Computed values

solid Ta(C2H6Te)Cl5 (C2H6Te has SMILES C[Te]C), molecular crystal, space group Cmc21, 2 formula units per primitive cell; rev-vdW-DF2 (remark: this method missed its lab check on differences between like compounds); zero-point energy contribution to the sublimation enthalpy -2.4 kJ mol⁻¹
sublimation Ga2(NMe2)4(Me)2(s) → Ga2(NMe2)4(Me)2(g), molecular crystal, space group P21/c, 4 formula units per primitive cell, an ordered model of a disordered crystal; rev-vdW-DF2 (remark: this method missed its lab check on differences between like compounds); zero-point energy contribution to the sublimation enthalpy -2.8 kJ mol⁻¹